Calculated properties

| Compound | Space group | Case | Method | Remark | Result |
|---|---|---|---|---|---|
| TiCoGe (titanium cobalt germanide) | P-62m | +1.2% biaxial strain in the (11-20) plane | PET-OMat-S (machine-learned potential) | - | volume 13.9 Å3/atom |
| ordered Sc0.6In0.4N | R-3m | +1.5% biaxial strain in the (0001) plane, other dimensions held | DFT-PBE | - | mean nearest-neighbour distance 2.299 Å; shortest Sc–neighbor distance in the first coordination shell 2.278 Å; distance from scandium to the furthest atom in its first coordination sphere 2.311 Å |
| FeRu | P4/mmm | +0.5% uniaxial strain along [100] | DFT-PBE | doubtful | calculated energy band gap 0.00 eV |
| SnZnS2 (tin zinc sulfide) | R-3m | - | rev-vdW-DF2 | - | volume 25.0 Å3/atom |
| Rh3Pb2Te2 (rhodium lead telluride) | R-3m | - | DFT (r2SCAN) | - | B0 79 GPa |
| ordered Cd0.5Zn0.5S | P3m1 | - | DFT-PBEsol | - | volume 22.0 Å3/atom |
| MgSnO3 (magnesium tin oxide) | P4mm | - | MACE-MPA-0+D3(BJ) (machine-learned potential) | - | formation energy -1.95 eV atom⁻¹ |
| ordered Cd0.5Zn0.5S0.25Te0.75 | Cm | - | DFT-PBEsol | - | mean Cd-site bond distance (CN = 4) 2.719 Å |
| V2Si3C3Sn2 | P3m1 | - | rev-vdW-DF2 | - | magnetic moment 0.41 μB/atom |
| ordered Hf0.5Ti1.5NbN3 | P3m1 | - | r²SCAN+SOC | doubtful: it includes the strain energy of another functional's geometry | formation energy -1.64 eV atom⁻¹ |
| Ga3P2As | P3m1 | - | r²SCAN+D3(BJ) | without LO-TO splitting | highest optical phonon frequency at Γ 380 cm^-1 |
| ordered In0.25Ga0.75S | P3m1 | - | PBE+D3 | - | harmonic mean of the directional hole effective masses 0.353 m_0 |
| ScPb2PS6 | Fm-3m | at 8 GPa | vdW-DF2 | - | volume 21.4 Å3/atom |
| BaSnZr2O6 | P4/mmm | at 4 GPa | DFT-PBE | - | volume 14.6 Å3/atom |
| SnSi2O6 | C222 | on the lattice of GeSi2O6 | DFT (r2SCAN) | - | mean nearest-neighbour distance 1.624 Å; mean Sn-site bond distance (CN = 4) 1.910 Å |
| Ba4PbHf5O15 (barium lead hafnium oxide) | P4/mmm | - | rSCAN | - | calculated energy band gap 3.75 eV |
| Ta-Cr-Ga compound Ta3Cr3Ga2 | Pmm2 | - | DFT-PBE | - | mass per unit volume 11.50 g/cm3; mean nearest-neighbour distance 2.456 Å; cell parameter a 4.871 Å; b-axis length 5.116 Å; lattice constant c 4.859 Å; mean Ta-site bond distance (CN = 14) 2.867 Å |
| CdHgZnTe3 | Imm2 | - | GW (G0W0@PBEsol) | - | calculated energy band gap 0.85 eV |
| Mn-Pt-Ni compound Mn2PtNi5 | Cmmm | - | PW91 | - | calculated energy band gap 0.00 eV |
| Zr-In compound ZrIn8 | I4/mmm | - | DFT-PBE | - | mass per unit volume 7.314 g/cm3; mean nearest-neighbour distance 3.218 Å; cell parameter a 10.19 Å; lattice constant c 4.415 Å; mean In-site bond distance (CN = 12) 3.315 Å |
| Y3NiGe2 (yttrium nickel germanide) | Pnma | - | DFT-PBE | - | volume 22.4 Å3/atom |
| Sc2AlBN4 | P3m1 | at 8 GPa | PET-OMAD-S (machine-learned potential) | - | volume 10.8 Å3/atom |
| In3P2As | Imm2 | - | DFT-PBE | - | cell parameter a 4.269 Å; b-axis length 12.80 Å; lattice constant c 6.029 Å; mass per unit volume 4.852 g/cm3; mean nearest-neighbour distance 2.595 Å; shortest P–neighbor distance in the first coordination shell 2.582 Å |
| W3ReSe8 (tungsten rhenium selenide) | P-6m2 | at 4.5 GPa | GFN1-xTB (tight binding) | - | near-Fermi-level density of states (DOS, window half-width ≈ 0.4 eV) 0.280 states/eV per atom |